{"compound": "bare Co(0001) surface", "system": "ordered monolayer of the alkyne C14H26 (R-C≡CH → RCC* + ½ H2, R = dodecyl), surface density 5.44 molecules per nm², 2 in each cell", "method": "rev-vdW-DF2", "remark": "not checked against measurements", "ΔE_rxn per molecule (vs uncoated surface + gas, negative if favourable) [eV]": -2.88, "area-normalized reaction energy with respect to the uncoated substrate and the vapor (negative values favorable) [eV/nm²]": -15.7, "bare-surface work function Φ0 [eV]": 5.23}
{"compound": "m-ZrO2(-111) with 4.5 bridging OH nm⁻², after Br substitution of 4.5 OH nm⁻²", "system": "removal of one surface atom as ZrBr4(g), 1.33 nm² surface cell", "method": "rev-vdW-DF2//r2SCAN+rVV10", "remark": "not checked against measurements; an upper bound", "E_removal (easiest site found, any ligands from the surface) [eV]": 6.68}